Crystal  Case  Method  Remark  Core-level Zn 2p3/2 binding-energy shift (relative to the substrate's own line) [eV]
ZnO(0001) (wurtzite, hydroxylated, 5.6 bridging OH/nm²)  surface Zn atom (bonded to 3 O, and to O of the adsorbate; 1.3 Å below the adsorbate-free surface's top heavy atom; Zn-O 1.96 to 2.00 Å, Zn-adsorbate O 1.93 Å) beside intact adsorbed acetic acid, at a coverage of 0.92/nm²  PBEsol ΔSCF on r2SCAN+rVV10 geometries  the slab has an unscreened polarization field; the slab's own field lowers the top's lines by roughly 0.2 eV against the substrate's; at best metastable, as a reacted form is lower; a bond of the surface opens  -0.18
InGaZnO4 (amorphous, bare surface)  Zn atom (bonded to 2 Cl, and to 2 O of the surface) of intact adsorbed ZnCl2, at a coverage of 0.86/nm²  PBEsol ΔSCF on r2SCAN+rVV10 geometries  its lab check passed, but had no case like this; one small patch, and a learned potential made the glass  1.18